Simulation summary

| Crystal | Space group | Case | Functional | Remark | Result |
|---|---|---|---|---|---|
| Ru9Ir7 | P3m1 | Au substituting for Ru (site 8 of 9), 11.1% Au | MS1 | - | mean density of states in a window of roughly ±0.4 eV centred on E_F 0.876 states/eV per atom |
| Cu5Ag2(100) | I4/mmm | slab thickness = 6.9 Å | BLYP | - | work function Φ 3.75 eV |
| La2PdCu3Al4 | C222 | Fe substituting for Cu (4-fold site), 1 in 9 | r2SCAN meta-GGA | doubtful: it includes the strain energy of another functional's geometry | ΔE_sub 0.92 eV |
| TaSe3 | P2_1/m | 2D sheet, 1-layer slab | rev-vdW-DF2 | - | mean density of states in a window of roughly ±0.2 eV centred on E_F 0.123 states/eV per atom |
| GaInTi2(110) | P4/mmm | slab thickness = 6.1 Å | r²SCAN-L | doubtful: it includes the strain energy of another functional's geometry | surface energy σ 1.38 J/m2 |
| NaMgSO4F | C2/c | - | GGA-PBEsol | - | median ħω of optical transitions 12.62 eV |
| GeBi2Te4 | R-3m | sodium replacing germanium, sublattice concentration 1/4 | r²SCAN+rVV10 | - | cell parameter a 4.348 Å; lattice parameter c 41.45 Å; average distance from the dopant site to its 6 nearest neighbors 3.081 Å; relative change in mean atomic volume -0.648 % |
| InCsBr3(10-10) | R-3 | slab thickness = 4.7 Å | HSE06 hybrid DFT | - | E_vac − E_CBM 3.12 eV |